We ran TASK on r²SCAN geometries on the extrinsic stacking fault on (111) in aluminium nitride (F-43m, #216) (repeated every 48 Å) (remark: not checked against measurements) and found that its calculated bandgap of the fault-free crystal is 4.663 eV. When the band of the bend of SiH bonded to Ge and two Si (mixed with the motion of the slab's own bonds; the lower in wavenumber of 2 such; one mode per cell) at the reacting site after the step SiH2* → SiH* + H* (bridging neighbouring atoms of two dimers in one row (Si and Ge)) on (2×1)-reconstructed Si(001) with all other surface sites left bare (2.4 nm² cell) is calculated with r²SCAN+rVV10 (remark: the product may have lower forms), the harmonic frequency is 469 1/cm.